Calculated properties

Formula; Space group; System; Method; Remark; Result
Li7Ag3Ga2Sn4; No. 215; -; r²SCAN+rVV10; -; volume 17.8 Å³ per atom
Ba2ZnZrS5; No. 36; -; r²SCAN; -; "density 4.33 g/cm³; energy above competing phases 25 meV/atom; cohesive energy 4.82 eV/atom"
YMn4C4; No. 87; -; r²SCAN; -; net magnetic moment 0.16 μB per atom
V8GaC4; No. 12; (201) surface plane; r²SCAN; -; surface energy 2.69 J/m²
Ni2WO5; Cc; -; r²SCAN+U; -; formation energy -1.67 eV per atom
BiPtO4; P2/m; -; r²SCAN+rVV10; -; "density 10.04 g/cm³; energy above competing phases 81 meV/atom; cohesive energy 4.27 eV/atom; states at Fermi level 0.16 per eV per atom"
Mg3ScN3; No. 46; -; r²SCAN; -; volume 12.7 Å³ per atom
SrRhAl; No. 62; -; r²SCAN; -; "density 5.42 g/cm³; energy above competing phases 214 meV/atom; cohesive energy 4.17 eV/atom; states at Fermi level 0.47 per eV per atom"
Cs3KLiInSn3; No. 9; -; r²SCAN; -; "density 3.96 g/cm³; energy above competing phases 8 meV/atom; cohesive energy 2.21 eV/atom"
SrNi4Si; No. 66; -; r²SCAN; -; formation energy -0.25 eV per atom
Ba2FeCrO5; No. 74; -; r²SCAN+U; -; calculated least direct gap 2.04 eV
KNbMoO6; No. 76; (120) surface plane; r²SCAN+rVV10; perhaps lowered by a distortion; surface energy 0.76 J/m²
NbRh2Pd; No. 166; (10-11) surface plane; r²SCAN; -; surface energy 2.34 J/m²
dicalcium stannide (Ca2Sn); No. 129; -; r²SCAN; -; bulk modulus 32 GPa
NiZrWN4; No. 13; -; r²SCAN; -; volume 12.2 Å³ per atom
SrTi3O4; No. 12; -; r²SCAN+U; -; "density 4.60 g/cm³; energy above competing phases 99 meV/atom"
FeSn2Ge; No. 64; -; r²SCAN; -; volume 20.7 Å³ per atom
WSbO5; No. 1; -; r²SCAN+rVV10; -; "density 7.08 g/cm³; energy above competing phases 116 meV/atom; cohesive energy 5.52 eV/atom"
Ta3N2; No. 12; -; r²SCAN; -; calculated band gap 0.00 eV
Ti4Mo2Mn7; No. 166; -; r²SCAN; -; formation energy -0.09 eV per atom
RuWO5; Pnna; -; r²SCAN+rVV10; -; volume 11.0 Å³ per atom
CuSiO3; Pmma; u: 9.4, double counting: following, bands: pbesol, kelvin: 600; PBEsol+DMFT at 600 K with U = 9.4 eV, paramagnetic; -; "paramagnet's largest lasting local moment along one axis by DMFT 0.86 μB; largest instantaneous local moment along one axis by DMFT 0.94 μB"
YNi4PSe4; No. 12; -; r²SCAN+rVV10; -; net magnetic moment 0.01 μB per atom
Zn8Se7S; No. 216; carriers: both; HSE06 with spin-orbit coupling where it matters, averaged at 300 K, over all directions; -; mean hole mass in HSE06 0.69 mₑ